| formula | symmetry | case | experiment | theory | result |
|---|---|---|---|---|---|
| TaSiC2 | P-6m2 | - | - | DFT-r2SCAN | volume 11.8 Å³ per atom |
| InSb (indium antimonide) | #216 | on the lattice of GaSb | unstrained InSb (zincblende, F-43m): band gap 0.17 eV (300 K) | r²SCANh | calculated smallest direct gap 1.891 eV |